Simulation summary

LC-ωPBE-D3(BJ)/SMD//B3LYP-D4 predicts that water-induced Si–O bond scission in aqueous Si(OH)<sub>3</sub>-OSiH<sub>3</sub> (a molecular model of SiO<sub>2</sub>) (associative pathway in pure water, 2 extra explicit H2O) (remark: this method missed its lab check) has a G<sub>rel</sub> of the reactant complex (RC) at 25 °C, with the infinitely separated reactants set to zero of 16.2 kJ/mol, a first transition-state free energy referenced to the reactants at infinite separation (silicon–oxygen bond formation, 25 °C) of 60.0 kJ/mol, a ΔG<sub>IM</sub> relative to the sum of the isolated reactants (adduct intermediate, T = 25 °C) of 57.5 kJ/mol, a Gibbs energy change from the separated reactants to transition state 2 (Si–O bond scission accompanied by 3 hydrogen transfers) at 25 °C of 93.8 kJ/mol and a Gibbs energy ΔG of the post-reactive complex relative to the reactants at infinite separation (25 °C) of 33.1 kJ/mol.